Computed values

Compound  Space group  Case  Method  Remark  Substitution energy [eV]
W₃VS₄Te₄  P3m1  As at the Te position (site 2 of 4), 1-in-16 replacement  r2SCAN+rVV10  -  0.35
ordered PbS₀.₃₇₅Se₀.₅Te₀.₁₂₅  P4/mmm  Cl at the Se position (site 2 of 2), 1-in-8 replacement  LAK  doubtful: it includes the strain energy of another functional's geometry  -0.32